First-principles data

## YRh2 [P63/mmc], (10-10)-oriented surface
RPBE results
remark: on (10−10), next to Rh and Y
barrier to splitting gaseous N2 in RPBE: 0.51 eV
barrier to splitting adsorbed N2 in RPBE: 1.42 eV
transition-state energy for splitting N2 in RPBE: 0.51 eV
energy of N2's fragments side by side in RPBE: 0.13 eV

## Ge7As5 [C2/m]
DFT-HSE06 results
calculated least direct gap: 1.90 eV
calculated band gap with spin-orbit coupling: 1.70 eV

## BaSi2O5 [Cmce]
DFT-r2SCAN results
density: 5.08 g/cm³
energy above competing phases: 159 meV/atom
cohesive energy: 6.21 eV/atom
measured: BaSi2O5 (Pnma): density = 3.73 g/cm³

## Ti3B27O9N25 [P1], (0001)-oriented surface
DFT-r2SCAN results
surface energy: 0.06 J/m2

## HoPt8 [I4/mmm]
DFT-r2SCAN results
density: 19.86 g/cm³
energy above competing phases: 22 meV/atom
states at Fermi level: 1.07 per eV per atom

## orthorhombic vanadium pentoxide [Pmmn]
r²SCAN+rVV10 results
net magnetic moment: 0.00 μB/atom

## Cs2Ba2TiNb2O10 [Cmce]
DFT-r2SCAN results
density: 5.40 g/cm³
energy above competing phases: 68 meV/atom
cohesive energy: 5.96 eV/atom

## Zr2Nb2C3As [P63/mmc]
DFT-r2SCAN results
density: 7.28 g/cm³
energy above competing phases: 49 meV/atom
cohesive energy: 7.11 eV/atom
states at Fermi level: 0.53 per eV per atom

## Ni5Al6 [Immm], (112) surface, no spin
DFT-r2SCAN results
surface energy: 1.90 J/m2

## ordered Ta0.5Nb0.5C [I41/amd]
the RPA on two polymorphs (on r²SCAN's orbitals) results
energy above the other structure by the RPA: 20 meV per atom

## Zn15PtTe16 [I-42m]
r²SCAN+rVV10 results
volume: 27.9 Å³/atom

## NaMo2O5 [P-1]
DFT-r2SCAN results
density: 5.14 g/cm³
energy above competing phases: 136 meV/atom
cohesive energy: 5.35 eV/atom
states at Fermi level: 0.19 per eV per atom

## ZrGa4 [P4/mmm]
DFT-r2SCAN results
mean surface energy of the equilibrium shape: 0.85 J/m²
flatness of the equilibrium shape: 1.01
elongation of the equilibrium shape: 1
sphericity of the equilibrium shape: 0.89
formation energy of a 5 nm particle: -0.256 eV per atom

## Y3Pd15Bi2 [P4/mmm]
DFT-r2SCAN results
formation energy: -0.62 eV/atom

## CdIn2SnN4 [I-4]
r²SCAN+rVV10 results
density: 6.94 g/cm³
energy above competing phases: 59 meV/atom
cohesive energy: 3.67 eV/atom

## Ni20Zn2GaB6 [Fm-3m]
DFT-r2SCAN results
shear modulus: 91 GPa
Young's modulus: 242 GPa